DFT results

MoS2 monolayer with O on 0.7 S sites per nm², reaction S(surface) + 1/2 O2(g) → O(surface) + 1/2 S2(g), 1.40 nm² cell
functional: HSE06//r2SCAN+rVV10
remark: not checked against measurements
mean reaction energy between zero coverage and this coverage: -0.28 eV